First-principles data

Within HSE06+D3, PbBrI (space group R3̄m, no. 166) (+1% biaxial strain in the (0001) plane) is found to have a theoretical band gap Eg of 2.86 eV.
LaYCu₂Al₆ (space group Amm2, no. 38) (on the lattice of LaYCu2In6) was studied in PBEsol, where its density of states within about 0.2 eV of the Fermi energy equals 0.295 states/eV per atom.
Pt2AgGa (space group P4/mmm) was studied in PET-OMat-S (machine-learned potential), where its bulk modulus B0 equals 156 GPa.
NbTiMn₄ (space group F4̄3m, no. 216) was studied in PET-OMat-S (machine-learned potential), where its bulk modulus B0 equals 172 GPa.
SrLaZn₃In (space group P3m1, no. 156) was studied in vdW-DF2, where its ΔHf equals -0.43 eV atom⁻¹.
CoAl (space group P4/mmm) was studied in RPA@r2SCAN, where its ΔHf equals -0.51 eV atom⁻¹. In experiments on CoAl (ξ), the formation enthalpy is -110 kJ/mol, or -0.572 eV/atom.
Within PBEsol, silver thioaluminate (space group P3m1, no. 156) (-2.4% biaxial strain in the (11-20) plane, other dimensions held) is found to have a strain energy Es of 15.56 meV per atom and a mean biaxial stress (tension positive) of -6.095 GPa.
Ta2CuPdAl2 (space group C2/m) was studied in r2SCAN+rVV10, where its atomic volume equals 14.8 Å^3/atom.
Nb₂CN (space group P3m1, no. 156) was studied in PBEsol, where its atomic volume equals 13.4 Å^3/atom.
Within PBEsol, La₃Rh₂In₃ (space group P6̄2m, no. 189) is found to have a ΔHf of -0.62 eV atom⁻¹.
Within PBEsol, Ba2ScAuO4 (space group P4/mmm) is found to have a wavenumber of the lowest-lying optical phonon at the Brillouin zone centre (negative if imaginary) of 67.52 1/cm, a one-third of the trace of the high-frequency dielectric tensor of 4.963, a long-wavelength index of refraction (isotropic average) of 2.228 and a birefringence Δn (ne − no) of 0.158.
BaRhO₆I (space group P312, no. 149) was studied in r2SCAN+D3(BJ), where its static dielectric constant ε0 equals 9.5.
Within HSE06, Y₂NO (space group C2/m, no. 12) is found to have a density of states within about 0.4 eV of the Fermi energy of 0.221 states/eV per atom.
CrHfAs₂ (space group P3̄m1, no. 164) (+2% biaxial strain in the (0001) plane, other dimensions held) was studied in SCAN, where its net magnetic moment μ equals 0.00 Bohr magnetons per atom.
FePt₂In (space group P4/mmm, no. 123) was studied in r2SCAN (remark: not the ground state), where its volumetric mass density equals 14.83 g/cc, its mean nearest-neighbor separation equals 2.728 Å, its cell parameter a equals 2.890 Å, its unit-cell parameter c equals 7.517 Å and its average distance from the In site to its 12 nearest neighbors equals 2.883 Å.
Within optB86b-vdW, Zr₂CdC (space group P6₃/mmc, no. 194) is found to have an atomic volume of 18.1 Å^3/atom.
Within r2SCAN, VAlB (space group Cmcm, no. 63) is found to have a theoretical band gap Eg of 0.00 eV.
Sr₂CN₂ClBr (space group Cm, no. 8) was studied in r2SCAN, where its atomic volume equals 22.2 Å^3/atom.
Within rMS-RPBEl, Ti₄W₅ (space group P3̄m1, no. 164) is found to have an atomic volume of 16.0 Å^3/atom.
ordered Ge₀.₅Si₀.₅C (space group R3m, no. 160) was studied in HSE06, where its theoretical band gap Eg equals 1.13 eV.
Within PBEsol, MgTlInCl4 (space group Cm) is found to have a bulk modulus B0 of 15 GPa.
MgZr₂Rh (space group P4mm, no. 99) (at 4.5 GPa) was studied in r2SCAN, where its relative change in volume ΔV/V0 equals -4.223 %.
ordered CdSe₀.₇₅Te₀.₂₅ (space group R3̄m, no. 166) was studied in r2SCAN, where its density of states within about 0.2 eV of the Fermi energy equals 0.146 states/eV per atom.
CuGaGe2O6 (space group R3) was studied in SevenNet-l3i5 (machine-learned potential), where its bulk modulus B0 equals 144 GPa.
Al₄NSb₃ (space group I4̄2m, no. 121) (+4.5% uniaxial strain along [110], other dimensions held) was studied in HSE03+SOC, where its theoretical band gap Eg equals 0.22 eV.
Within HSE06, Fe₃InAl₂ (space group P4/mmm, no. 123) (remark: doubtful: the cell isn't fully relaxed) is found to have a density of states within about 0.2 eV of the Fermi energy of 0.245 states/eV per atom, a degree of spin polarisation around EF of -16.30 % and a largest on-site spin moment of 3.101 μB.
Within r2SCAN, tricopper silicide (space group I4/mmm, no. 139) is found to have an electrical resistivity at 300 K of 5.8 μΩ-cm. In the lab, Cu3Si (phase not stated) shows a resistivity of 53 μΩ cm (film, 293 K).
Within LDA, MgCd₂Sn (space group P4/mmm, no. 123) is found to have a density of states within about 0.2 eV of the Fermi energy of 0.389 states/eV per atom.
GdAgGa₂Al (space group I4̄m2, no. 119) was studied in r2SCAN, where its wavenumber of the lowest-lying optical phonon at the Brillouin zone centre (negative if imaginary) equals 69.34 1/cm.
Within PBEsol+DMFT, RhIr3 (space group Cmmm) is found to have a theoretical band gap Eg of 0.00 eV.
SnPtS2Se2 (space group P3m1) was studied in GW (G₀W₀@r2SCAN), where its theoretical minimum vertical band gap equals 2.038 eV.
PtPbBiO6 (space group P312) (+2.4% biaxial strain in the (0001) plane) was studied in HSE06, where its wavenumber of the lowest-lying optical phonon at the Brillouin zone centre (negative if imaginary) equals 81.45 1/cm.